{"formula": "Cs6TlAs3", "sg": "P21/m, monoclinic", "xc": "r2SCAN+rVV10", "distance to the convex hull [meV atom⁻¹]": 0.0, "cohesive energy [eV atom⁻¹]": 2.17, "crystal density [g cm⁻³]": 5.17, "SOC-corrected formation energy [eV atom⁻¹]": -0.550}